First-principles data

CdS (Pmmn), (010) surface, 12.7 Å film by GGA-PBEsol => surface formation energy 0.28 J m⁻²
Pd$_{5}$SnSi (P4/mmm, #123), Ge$_{Si}$, 1 out of 4 by r²SCAN => a-axis length 3.985 angstrom, c 6.948 angstrom, average bond length at the dopant site (8 nearest neighbors) 2.485 angstrom, relative change in mean atomic volume 0.724 %
SnSb$_{2}$Te$_{4}$ (R$\bar{3}$m, #166), As$_{Sn}$, 1 out of 4 by HSE => calculated largest energy gap near the Fermi level 0.294 eV, calculated HOMO-LUMO gap 0.000 eV
Hf$_{6}$InGaN (F$\bar{4}$3m, #216) by PET-OMat-S (machine-learned potential) => volume per atom 19.1 Å3/atom
GeGaSbSe (P3m1), sheet, 2 layers by HSE06+D3 => m$_{e}$* 0.15 m₀
ZrPd$_{4}$Zn$_{5}$ (110) surface (P4/mmm, #123), 8.7 Å slab by HSE => average DOS within approximately ±0.2 eV of the Fermi level 0.412 states/eV per atom
Rh$_{5}$Zn (101) surface (P4/mmm, #123), 13.1 Å slab by optB86b-vdW => calculated bandgap energy 0.00 eV
Y$_{2}$VAsO$_{8}$ (I$\bar{4}$, #82) by r²SCAN => E$_{f}$ -2.99 eV per atom
Hf$_{2}$TaS$_{2}$Se$_{4}$ (P3m1, #156), neutral V$_{Ta}$, supercell size: 36 atoms by r2SCAN+rVV10 => average DOS within approximately ±0.4 eV of the Fermi level 0.175 states/eV per atom
Ta6V7 (R-3m), (10-11) surface, 12.8 Å film by HSEsol => E$_{vac}$ − E$_{F}$ 4.09 eV
Ba$_{3}$Mg$_{2}$In$_{7}$ (C2/m, #12), neutral V$_{In}$ (7-fold site), 36-atom host supercell, chemical potentials taken from the elemental phases by SevenNet-0 (machine-learned potential) => ΔE$_{f}$ 0.65 eV
platinum monoboride (PtB) (I4/mmm, #139), (100) facet, 5.7 Å slab by LDA (remark: doubtful: it includes the strain energy of another functional's geometry) => surface formation energy 2.43 J m⁻²
Ni$_{6}$In$_{2}$C (P4/mmm, #123), Ge$_{C}$, 1 out of 4 by HSE => average DOS within approximately ±0.4 eV of the Fermi level 0.429 states/eV per atom
Cd$_{3}$HgZn$_{3}$S$_{7}$ (R3m, #160), neutral V$_{Cd}$ (site 2 of 3), supercell size: 42 atoms by BEEF-vdW (remark: doubtful: the moment doesn't fit the electron count, so bands are partly filled on this k-mesh) => cell spin magnetic moment 1 μ_B, highest spin moment of any atom 0.177 μ_B
RbAu$_{2}$PSe$_{4}$ (010) surface (I222, #23), 12.0 Å slab by PET-MAD-S 1.6 (machine-learned potential) => surface formation energy 0.13 J m⁻²
Y2Ni4Ge3Si (P-4m2), neutral Ge-on-Ni antisite (site 1 of 3), 30-atom cell, from the pure elements by SevenNet-l3i5 (machine-learned potential) => ΔE$_{f}$ 0.86 eV